Computed values

Calculations on an O atom (bonded to 2 Ga and 1 Zn at 1.85 to 1.98 Å) in amorphous Ga-Zn-O with Ga:Zn = 1:1 (defect-free, quenched sample 8) with LAK on r2SCAN geometries (remark: such values missed their lab check; a learned potential made the glass) yield a ¹⁷O C_Q of 3.53 MHz.